Q: What does G0W0@ωB97X-D3(BJ)//ωB97X-D3(BJ) give for gaseous Si(SiH3)Cl3 (name: trichloro(silyl)silane) (remark: not checked against measurements)?
A: The binding energy of occupied level 10, counted from the highest, with levels of like energy grouped is 25.4 eV and the binding energy of occupied level 11, counted from the highest, with levels of like energy grouped is 26.4 eV.

Task: estimate the result of a mean-field microkinetic model on optB88-vdW//rev-vdW-DF2 (worse than guessing on published processes) for thermal ALD of Ni2Al3 on Al-terminated Ni2Al3(10-11) from NiCp2, then Al(CH3CH(CH2)CH3)3 (doses: 10 Pa for 2 s then 100 Pa for 10 s, with 5 s purges) (remark: this model missed its lab check; the model has no sink for the precursor's carbon, so any that stays limits growth; the cycles deposit an excess of the co-reactant's metal, with solid C favoured; the co-reactant alone keeps depositing its own metal).
Answer: net growth per cycle of aluminum at a deposition temperature of 400 °C 160000 atoms/nm² and net growth per cycle of nickel at a deposition temperature of 400 °C 0.061 atoms/nm²

Task: estimate the r2SCAN with a full core hole result for an O atom (neighbours Ga at 1.93 Å (which has 3 O), Ga at 1.97 Å (4 O), Zn at 2.10 Å (5 O), In at 2.27 Å (5 O); 2.87 Å from the defect) at an O vacancy (charge 0; the missing O was bonded to 2 Ga and 1 Zn; nearest metals Ga at 1.5 Å, Ga at 1.5 Å, Zn at 2.0 Å, Ga at 2.9 Å and Zn at 3.5 Å) in a-In–Ga–Zn–O with cation ratio In:Ga:Zn = 1:3:2 (remark: such values missed their lab check; a learned potential made the glass).
Answer: change in oxygen K-edge X-ray absorption onset energy from that of the same atom without the defect -0.45 eV and O K-edge XAS spectral centroid relative to that of the same atom in the absence of the defect -0.02 eV

Q: What does r2SCAN on HSE06 geometries give for a substitutional C impurity at the O site next to a substitutional Zn impurity at the Al site in α-Al$_2$O$_3$ (q = 0, S = 1/2, approximately C1 symmetry) (remark: this charge is never the stable one)?
A: The total net spin on aluminum atoms is 0.06 electrons, the total net spin on carbon atoms is 0.68 electrons, the total net spin on oxygen atoms is 0.23 electrons and the total net spin on zinc atoms is 0.03 electrons.

Q: What does r2SCAN give for cubic ZnS (F-43m) with Cl on 1.56% of the S sites (4.0×10²⁰ cm⁻³) (periodic array of neutral dopants, at the undoped r2SCAN lattice, no spin-orbit coupling) (remark: the same calculation in HSE06 missed its lab check)?
A: The Fermi level with the valence band maximum set to zero is 3.389 eV, the increase in the optical gap ΔE$_g$,opt is 0.747 eV, the electron optical mass is 0.367 m0 and the unscreened plasma frequency is 1.22 eV.

Q: What does harmonic transition-state theory on optB88-vdW//rev-vdW-DF2 give for H transfer from adsorbed Ti(CH$_3$)Cl$_3$ to the surface, leaving adsorbed Ti(CH$_2$)Cl$_3$, on Si-terminated C54-TiSi$_2$(111) already bearing 8.8 CH$_3$ per square nanometer (lateral cell area: 1.36 nm²) (remark: the same calculation in rev-vdW-DF2 missed its lab check on clean surfaces' barriers; the surface itself rearranges; the layer rearranges into a higher form than its reference, and a lower one may exist; may include a further rebuilding of the surface; may be too fast, as any rise to the separated fragments isn't counted)?
A: The base-10 logarithm of the reaction probability per incident gas molecule at 300 °C, if not blocked by the layer is -20.5.

Task: estimate the r2SCAN+rVV10 result for one N2 molecule in a-SnO$_2$ (at one cell's bottleneck, in a ring of 5 Sn and 5 O atoms, centred 1.75 Å from the nearest atom of the undisturbed glass, closest contact N to O 2.25 Å, at the transition state) (remark: a learned potential made the glass; bonds of the glass change; for the intact gas, which may also react with the glass).
Answer: QTAIM charge of the molecule -0.15 e, guest molecule bond length 1.119 Å, maximum atomic displacement of the glass 0.58 Å and distortion energy of the glass matrix 2.18 eV

Q: What does r2SCAN+rVV10 give for NF$_3$ on clean Pd(111) (non-dissociative adsorption, θ = 0.95 nm⁻²) (remark: this method missed its lab check; at best metastable, as a reacted form is lower in r2SCAN+rVV10)?
A: The energy of adsorption, negative when adsorption is favorable is -0.42 eV.